Simulation summary

compound, symmetry, system, functional, remark, result
"amorphous mixed oxide of indium, gallium and zinc in the atomic proportions 4:1:1", -, "O atom (neighbours In at 2.05 Å (which has 5 O), In at 2.08 Å (6 O), In at 2.11 Å (6 O)), defect-free, quenched sample 3, 1 eV broadening, energy scale calibrated to ZnO's measured peak", LAK with a full core hole on r2SCAN geometries, not checked against measurements; a learned potential made the glass, "O K-edge XANES peak height (absolute cross section, peak 1 of 2) 0.91 Mb; peak absorption cross section at the oxygen K edge (2nd peak out of 2) 0.72 Mb"
"fluorinated monoclinic HfO2(-111), with 18.3 F per nm²", -, "ligand transfer F* + AlCl3 → Cl* + AlFCl2, which hands Cl to a top Hf atom (originally bonded to 5 F and 3 O), 1.31 nm² cell", HSE06-D3(BJ)//r2SCAN+rVV10, "not checked against measurements; the starting site has a lower form; the surface is metastable, as it has a lower form", "pre-reaction adsorption energy, negative for a bound state -1.51 eV"
amorphous InGaZnO₄ with a low mass density of 5.24 g cm⁻³, -, "O atom (bonded to 1 In, 1 Ga and 1 Zn; 3.32 Å from the defect) at an O vacancy (charge 0; the missing O was bonded to 2 Ga and 1 Zn; nearest metals Ga at 1.6 Å, Ga at 1.7 Å, Zn at 2.6 Å, Ga at 3.3 Å and Zn at 3.5 Å)", DFT-r2SCAN, such values missed their lab check; a learned potential made the glass, nuclear quadrupole coupling constant C_Q of ¹⁷O 5.88 MHz; EFG asymmetry parameter η 0.76
acidic hydrolysis of SiH₃-F with H₃O⁺ in aqueous solution (Si–F bond scission), -, "3 further explicit waters, etchant at 1 mol/L, associative path", ωB97M-V/C-PCM//B3LYP-D4, "this method missed its lab check; no saddle was found, so a constrained structure stands in for it; probably too high, as the hydronium must stay beside the bond", free energy of the Si–O bond-forming transition state TS1 relative to the isolated reactants at 25 °C 61.9 kJ/mol
4H-SiC, P63mc, "Co on Si's site, on the hexagonal site of Si, net spin 0 μB at charge +1 and 1 μB at charge 0", r2SCAN + one-dimensional multiphonon theory with HSE06 coupling, "other routes probably dominate; such values missed their lab check badly, and real capture can be far faster", "σp (direct multiphonon, 300 K, q = 0) 4.7e-20 cm²"
TaCp(CO)4 adsorbed on Al-terminated Al3Ta(110), -, -, RPBE//rev-vdW-DF2, the same calculation in rev-vdW-DF2 missed its lab check, "energy of adsorption (negative = exothermic) 1.12 eV; ΔE_form (ref. Ta(s), CH₄(g), H₂O(g), H₂(g)) 15.13 eV"
amorphous Al₂O₃ surface with an OH density of 7.2 nm⁻², -, "bis(tert-butylimido)bis(dimethylamido)molybdenum adsorbed on a full inhibitor layer of butylphosphonic acid (bound by BuPO3H2 + OH* → PC4H10O3* + H2O; 5.4 per nm²), less one molecule per cell,, 1.11 nm² cell", transition-state theory on ωB97M-V//r2SCAN+rVV10, not checked against measurements; crowded by its periodic images; one patch of a glass that a learned potential made; the reference layer relaxed to a lower form; the slab has a lower form; with estimated vibrations, "Ea(molecular desorption, 250 °C) in the Arrhenius rate law 0.96 eV; log10 of the molecular desorption rate constant in s⁻¹ at 150 °C 8.2; log10 of the molecular desorption rate constant in s⁻¹ at 250 °C 10.5; log10 of the molecular desorption rate constant in s⁻¹ at 350 °C 11.9"
clean Si(111)-2×2 with adatoms, -, "band of the Si-P stretch of PH2 bonded to Si (mixed with the motion of the slab's own bonds; one mode per cell) at the reacting site after the step PH3(g) → PH2* + H* (at an adatom and the nearest rest atom (bare Si and bare Si)), 1.5 nm² cell", DFT-PBEsol, not checked against measurements; the product may have lower forms, surface-normal component of the infrared intensity per cell 1.2 km/mol
gas-phase dissociative electron attachment e⁻ + Sn(NHMe)(NEtMe) → Sn(NEtMe) + NHMe⁻, -, -, B2GP-PLYP-D3(BJ)//ωB97X-D3(BJ), not checked against measurements, 0 K thermochemical threshold energy 2.55 eV
reactant complex of the gas-phase reaction Ru(chd)(CO)2 + SiH3NHSiH3 → RuH(N(SiH3)2)(chd)(CO)2, -, "singlet; second reactant: a molecular model of an imide bridge; surface modeled: silicon nitride; chd: 1,3-cyclohexadiene", PW6B95-D3(BJ)//ωB97X-D3(BJ), not checked against measurements, relative enthalpy at 298 K (vs. separated reactants) -111.1 kJ/mol
cubic Y₂O₃, -, S substituting for O (S(O)), DFT-r2SCAN, this charge state isn't settled, Bader charge of the S atom in charge state -1 -1.37 e
gas-phase reaction AlCpI2 → AlCp + I2, -, -, PBE0-D3(BJ), "the same calculation in ωB97M-V missed its lab check on main-group barriers; the saddle lies below the separated products; a bond opens before this saddle, over an unknown barrier", "ΔH‡(298 K), single step 266.2 kJ/mol; single-step activation entropy at 298 K and 1 bar -6 J/(mol K)"
CaPdIn, "Pnma, No. 62", axes b < a < c, DFT-r2SCAN, -, unit-cell parameter a 7.302 angstrom; b-axis length 4.403 angstrom; c-axis lattice parameter 8.443 angstrom
decomposition of adsorbed Hf(NH)Cl₄ to adsorbed HfCl₄ and adsorbed NH on Hf/N-terminated HfN(100), -, -, harmonic transition-state theory on optB88-vdW//rev-vdW-DF2, "the same calculation in rev-vdW-DF2 missed its lab check on barriers; the program warned about an electronic state; the barrier may be too low, as DFT didn't follow the whole path", "log10 k_fwd (s⁻¹) at 200 °C -8.7; log10 k_fwd (s⁻¹) at 300 °C -5.0; log10 k_fwd (s⁻¹) at 400 °C -2.4; lg(k_rev/s⁻¹) at 300 °C, site-normalised, unit coverages 3.7"
the reaction CuCl* → Cu* + Cl* on Al-terminated θ-CuAl2(001), -, -, optB88-vdW//rev-vdW-DF2, this method puts whole depositions too far uphill; the surface itself rearranges, "energy change of the surface reaction, each species adsorbed on its own -0.05 eV"
Si₂₇C₁₈O₄₅H₅₄ model of porous organosilicate glass (SiCOH) with two methyls for every three silicon atoms, -, "reaction Si-O + H2O → Si-OH + H-O of one molecule with one Si-O bond, mean over 3 typical bonds", r2SCAN+rVV10, this method missed its lab check on reaction energies; the glass is a bond-switching model, energy of the product minus that of the free molecule plus the empty glass -0.01 eV